RPBE//rev-vdW-DF2 gives CH2CHNH2 on Al-terminated NiAl(100) (remark: the same calculation in rev-vdW-DF2 missed its lab check) an E_ads (negative if bound) of -1.74 eV and an E_f [CH4(g)/NH3(g)/H2(g) reference] of 1.28 eV. harmonic transition-state theory on r2SCAN+rVV10//rev-vdW-DF2 predicts that the reaction CNH2* → CNH* + H* on Al/Ru-terminated RuAl(110) (remark: the same calculation in rev-vdW-DF2 missed its lab check on barriers; the slab's lower magnetic state isn't used) has a log10 kf(200 °C) in s⁻¹ of 0.7, a log10 kf(300 °C) in s⁻¹ of 2.8, a log10 kf(400 °C) in s⁻¹ of 4.4 and a log10 kb (s⁻¹ per site, unit coverages) at 300 °C of 0.9.